Calculated properties

Ta(NH3)Br* → TaBr* + NH3* on TaN(10-11) (ε phase, N-term.) was studied in rev-vdW-DF2 (remark: the barrier may be too low, as DFT didn't follow the whole path; the saddle is mainly another motion than the bond's breaking), where its stretched Ta-N bond length in the TS geometry (bond breaking) equals 2.66 Å, its magnitude of the imaginary vibrational wavenumber at the saddle point, slab kept rigid equals 99 cm-1, its net charge on the adsorbate at the saddle point (Bader partitioning) equals 0.79 e and its zero-point energy correction to the forward activation energy equals -0.02 eV.